Q: What does r2SCAN give for orthorhombic ordered In0.75Ga0.25As0.5Sb0.5 (space group Pmm2, no. 25) (-1% uniaxial strain along [010])?
A: The mean atomic volume is 30.1 Å³/atom.